First-principles data

Compound & Space group & System & Functional & Result \\
\hline
In$_{2}$AlP$_{2}$Sb & Imm2 & in the In$_{2}$AlAs$_{2}$Sb lattice & r2SCAN & mean distance to the nearest neighbour 2.597 Å; mean distance from the P site to its 4 nearest neighbours 2.601 Å \\
ordered In$_{0.5}$GaAl$_{0.5}$O$_{3}$ & R3 & under biaxial strain of +3% in the (0001) plane, other dimensions fixed & PBE & mean distance to the nearest neighbour 1.994 Å; shortest distance from Ga to its first shell of neighbours 1.987 Å; longest distance from Ga to its first shell of neighbours 2.194 Å \\
ordered AlP$_{0.25}$As$_{0.75}$ & P3m1 & in the Ga$_{4}$PAs$_{3}$ lattice & PBE & mean distance to the nearest neighbour 2.447 Å; mean distance from the Al site to its 4 nearest neighbours 2.463 Å \\
Nb2Ru3 & R-3m & on the lattice of Mo2Ru3 & PBE & mean distance to the nearest neighbour 2.706 Å; mean distance from the Nb site to its 12 nearest neighbours 2.759 Å \\
NbAs & I4$_{1}$md & in the NbP lattice & r2SCAN & mean distance to the nearest neighbour 2.541 Å; mean distance from the As site to its 6 nearest neighbours 2.542 Å \\
TlSe-type TlInTe$_{2}$ & - & [100]–[001] shear strain: +1.5% & PBE & mean distance to the nearest neighbour 3.060 Å; shortest distance from Te to its first shell of neighbours 2.860 Å; longest distance from Te to its first shell of neighbours 2.861 Å \\
MgMnOS & Cm & [100] axis strained by +3.6%, remaining dimensions unchanged & PBE & mean distance to the nearest neighbour 2.249 Å; shortest distance from Mn to its first shell of neighbours 2.302 Å; longest distance from Mn to its first shell of neighbours 2.436 Å \\
ordered MoS$_{1.5}$Te$_{0.5}$ & - & nanosheet & PBE & mean distance to the nearest neighbour 2.462 Å; height between the outermost atoms 3.496 Å; lattice constant a 3.272 Å; lattice constant b 5.630 Å; mean distance from the Mo site to its 6 nearest neighbours 2.494 Å \\
PtNiTe2 & R3m & +1% biaxial strain in the (0001) plane, other dimensions held & PBE+D3(BJ) & mean distance to the nearest neighbour 2.552 Å; shortest distance from Te to its first shell of neighbours 2.492 Å; longest distance from Te to its first shell of neighbours 2.621 Å \\
Cs$_{2}$NiO$_{2}$ & I4/mmm & under biaxial strain of -2.4% in the (001) plane, other dimensions fixed & PBEsol & mean distance to the nearest neighbour 2.213 Å; shortest distance from Cs to its first shell of neighbours 3.014 Å; longest distance from Cs to its first shell of neighbours 3.021 Å \\
HfPtS$_{2}$Te$_{2}$ & - & nanosheet & PBE & mean distance to the nearest neighbour 2.546 Å; height between the outermost atoms 3.328 Å; lattice constant a 3.784 Å; lattice constant b 6.322 Å; mean distance from the Hf site to its 6 nearest neighbours 2.719 Å \\
ordered Mg$_{2}$Zr$_{0.5}$Ti$_{0.5}$O$_{4}$ & C2/m & [001] axis strained by +4.5%, remaining dimensions unchanged & PBEsol & mean distance to the nearest neighbour 2.014 Å; shortest distance from O to its first shell of neighbours 1.942 Å; longest distance from O to its first shell of neighbours 2.143 Å \\
Co$_{3}$NiGe$_{2}$ & Pm & [100]–[010] shear strain: +1.5% & PBEsol & mean distance to the nearest neighbour 2.347 Å; shortest distance from Co to its first shell of neighbours 2.319 Å; longest distance from Co to its first shell of neighbours 2.761 Å \\
PtPd2NiSi2 & P-4m2 & +1.5% biaxial strain in the (100) plane, other dimensions held & PBEsol & mean distance to the nearest neighbour 2.424 Å; shortest distance from Pd to its first shell of neighbours 2.405 Å; longest distance from Pd to its first shell of neighbours 2.834 Å \\
ordered InP$_{0.25}$As$_{0.5}$Sb$_{0.25}$ & Cm & under biaxial strain of -2.25% in the (001) plane, other dimensions fixed & PBEsol & mean distance to the nearest neighbour 2.572 Å; shortest distance from Sb to its first shell of neighbours 2.716 Å; longest distance from Sb to its first shell of neighbours 2.749 Å \\
Ta$_{2}$TiC$_{3}$ & P$\bar{3}$m1 & [0001] axis strained by -3.6%, remaining dimensions unchanged & PBE & mean distance to the nearest neighbour 2.185 Å; shortest distance from Ti to its first shell of neighbours 2.172 Å; longest distance from Ti to its first shell of neighbours 2.172 Å \\